| compound | symmetry | system | method | remark | result | observed |
|---|---|---|---|---|---|---|
| Ir1 Sr1 Ta1 | P4/nmm | - | PET-MAD-S 1.6 (machine-learned potential) | - | energy of formation -0.44 eV/atom | - |
| Pb1 Se2 Sn1 | R3m | ultrathin sheet, 3 layers thick | LAK | doubtful | work function 5.48 eV | - |
| O3 Si1 Zn1 | Pnma | - | DFT (PBEsol) | - | mean electronic relative permittivity 4.071; long-wavelength refractive index (mean over directions) 2.018 | O3 Si1 Zn1 (amorphous): refractive index = 1.65 (at 589 nm) |
| Pd3 S2 | R32 | (101̄1) surface, 4.4 Å thin film | optB88-vdW | doubtful: it includes the strain energy of another functional's geometry | surface energy 0.83 J/m2 | - |
| TaTi4C5 | I4/m | - | DFT (r2SCAN) | - | lattice constant a 6.892 Å; lattice constant c 4.356 Å | - |
| Pt1 Rh1 Sr6 | P3̄1c | neutral rhodium vacancy defect, 32-atom simulation cell, with respect to the elemental phases | hybrid DFT (HSE06) | doubtful: it includes the strain energy of another functional's geometry | defect formation energy 0.84 eV | - |
| Ba2 Ca1 Nb1 O6 | C2/m | (010) surface, 11.9 Å thin film | DFT (LDA) | - | density of states within about 0.2 eV of the Fermi level 0.925 states/eV per atom | - |
| Fe2 Nd2 O3 Se2 | I4/mmm | - | PBEsol+SOC | - | density of states within about 0.2 eV of the Fermi level 1.837 states/eV per atom; largest spin moment on one atom 3.047 μB; largest orbital moment on one atom, in size 2.234 μB | - |